According to DFT-LDA, a free-standing 2D crystal of tetragonal ordered Sn0.5Ge0.5S2 (I4_1/a) (1L) (remark: doubtful) has an orientationally averaged effective hole mass (harmonic average) of 0.681 m_e.